polar Pca2₁ phase of ZrO₂ with 3.12 cat.% Ca and compensating vacancies on 1.56% of O sites, (111) film at 0% biaxial strain, one quasi-random Zr31CaO63 cell, uniform polarization reversal with the polar and spacer layers swapping roles; HSE06 on r²SCAN+rVV10 geometries; calculated bandgap energy (at the transition state): 5.3 eV
bilayer of WSSe (S-W-Se from the bottom) on MoSSe (S-Mo-Se from the bottom) in AbA BcB stacking, sites lettered from the bottom, anions in capitals, strained to a common lattice; HSE06 on r²SCAN+rVV10 geometries (remark: not checked against measurements); calculated bandgap energy: 1.6 eV
polar Pca2₁ phase of HfO₂ with 18.8 cat.% Yb and compensating vacancies on 4.69% of O sites, stress-free, one quasi-random Hf26Yb6O61 cell; HSE06 on r²SCAN+rVV10 geometries (remark: not checked against measurements; the polar phase is strongly distorted; a more distorted form of the stress-free polar phase is lower; 4f levels left out); calculated bandgap energy (counting any defect levels): 5.7 eV
antipolar Hf₀.₅Zr₀.₅O₂ (orthorhombic, Pbca, No. 61) with cation-site occupancies of 6.25% Al and 6.25% Y and a compensating O-site vacancy fraction of 3.12%, stress-free, one quasi-random Hf14Zr14Al2Y2O62 cell; HSE06 on r²SCAN+rVV10 geometries (remark: not checked against measurements); calculated bandgap energy (counting any defect levels): 5.4 eV
wurtzite-structure AlN containing 4.17 at.% beryllium and 4.17 at.% hafnium relative to total cations, stress-free, one quasi-random Al44Be2Hf2N48 cell, uniform polarization reversal through the layered hexagonal structure; HSE06 on r²SCAN+rVV10 geometries; calculated bandgap energy (at the transition state): 4.3 eV
monoclinic ZrO₂ (P21/c) alloyed with C at 6.25% of the metal sites, stress-free, one quasi-random Zr30C2O64 cell; DFT-HSE06 (remark: not checked against measurements); calculated bandgap energy (counting any defect levels): 5.5 eV
5-layer stack of BN in Ab Ca Ab Bc Cb stacking, sites lettered from the bottom, anions in capitals; HSE06 on r²SCAN+rVV10 geometries (remark: not checked against measurements); calculated bandgap energy: 5.4 eV
ZrO₂ (Pca2₁) doped with Ge at 9.38% of the cation sublattice, stress-free, one quasi-random Zr29Ge3O64 cell; DFT-HSE06 (remark: not checked against measurements; the polar phase is strongly distorted); calculated bandgap energy (counting any defect levels): 5.7 eV
In-doped wurtzite GaN with In on 8.33% of cation sites, (0001) film at +2% biaxial strain, one quasi-random Ga44In4N48 cell; HSE06 on r²SCAN+rVV10 geometries (remark: this method missed its lab check); calculated bandgap energy (counting any defect levels): 2.7 eV
the 180° domain wall on (10-10) in wurtzite MgTe, the zigzag inversion boundary IDB*, at -3% biaxial strain across the polar axis; HSE06 on r²SCAN+rVV10 geometries (remark: not checked against measurements; small changes of the gap are unreliable); calculated bandgap energy (of a single domain, on the supercell's k-mesh): 3.3 eV; calculated bandgap energy (with the walls, on the supercell's k-mesh): 3.3 eV; VBM energy measured from the VBM of a single domain: 0.01 eV; E_c − E_c(single domain): 0.03 eV
anatase-phase TiO₂ with 2 B substituted for Ti and 1 O atom removed in a cell of 8 formula units, lowest arrangement found, stress-free, space group P1; r²SCAN+rVV10 (remark: not checked against measurements; the anatase cell is probably only metastable); calculated bandgap energy: 2.6 eV
the 180° domain wall on (110) in polar orthorhombic (Pca21) HfO2, a twin that exchanges a and b, by the operation (b,a,-c); HSE06 on r²SCAN+rVV10 geometries (remark: not checked against measurements); calculated bandgap energy (of a single domain, on the supercell's k-mesh): 6.1 eV; calculated bandgap energy (with the walls, on the supercell's k-mesh): 5.8 eV; VBM energy measured from the VBM of a single domain: 0.21 eV; E_c − E_c(single domain): -0.16 eV
polar orthorhombic (Pca21) ZrO2 with Ti on 9.38% of the cation sites, stress-free, one quasi-random Zr29Ti3O64 cell, lowest unconstrained path found for polarization reversal in 32 formula units; HSE06 on r²SCAN+rVV10 geometries; calculated bandgap energy (at the transition state): 5.0 eV
h-BN-like Al₀.₇₅Sc₀.₂₅N with 16.7% Ga substitution on the cation sublattice, layers constrained to be planar, clamped to the wurtzite phase's (0001) plane at +3% biaxial strain, one quasi-random Al28Sc12Ga8N48 cell; DFT-r2SCAN (remark: the same calculation in HSE06 missed its lab check); calculated bandgap energy (counting any defect levels): 2.2 eV
PbTiO₃ crystallized in a perovskite lattice, (001) film at -3% biaxial strain, space group P4mm; DD-PBE0 on r²SCAN+rVV10 geometries (remark: not checked against measurements; functionals give different forms of the perovskite cell); calculated bandgap energy: 2.9 eV
polar orthorhombic (Pca21) Hf0.5Zr0.5O2 with uncompensated vacancies on 1.56% of the O sites, (001) film at -2% biaxial strain, one quasi-random Hf16Zr16O63 cell, lowest unconstrained path found for polarization reversal in 32 formula units; HSE06 on r²SCAN+rVV10 geometries; calculated bandgap energy (at the transition state): 2.6 eV